Simulation summary

## La2Sc4Sb2S in Cm
MACE-MPA-0 (machine-learned potential) results
remark: without LO-TO splitting
ω_max(Γ): 298 cm-1

## Ta3CaN in Cmcm
MACE-MPA-0 (machine-learned potential) results
remark: without LO-TO splitting
ω_max(Γ): 449 cm-1

## ZnCuSi2O6 in R3
MACE-MPA-0 (machine-learned potential) results
remark: without LO-TO splitting
ω_max(Γ): 721 cm-1

## Fe5Co6Ga in Immm
MACE-MPA-0 (machine-learned potential) results
remark: without LO-TO splitting
ω_max(Γ): 261 cm-1